[HSEsol] rutile chromium dioxide [P42/mnm], relaxed from the rutile structure: largest atomic spin magnetic moment = 2.310 μB
[PBE] In6AlAs4Sb3 [R3m], (0001) in-plane biaxial strain of -2%: lattice parameter a = 4.384 Å, lattice constant c = 77.59 Å, theoretical density = 5.327 g/cm^3, mean NN distance = 2.685 Å, minimum distance from As to its nearest neighbors = 2.663 Å, distance from As to its farthest first-shell neighbor = 2.684 Å